DFT results

- hydroxylated anatase TiO₂(001) surface (4.7 terminal OH/nm²), Ti atom (in I2Ti; bonded to 2 I, and to 2 O of the surface) of the adsorbed product of the step O-H* + O-TiI3* → (O)2TiI2* + HI (earlier: TiI4 binds at O-H and loses I as HI), areal coverage of 0.78 per square nanometer: r2SCAN+rVV10 (remark: the real surface's full reconstruction is left out; the product may have lower forms) Ti–I bond length 2.60 Å, adsorbate–surface Ti–O bond length 1.76 Å, vertical distance above the highest heavy atom of the adsorbate-free surface 1.1 Å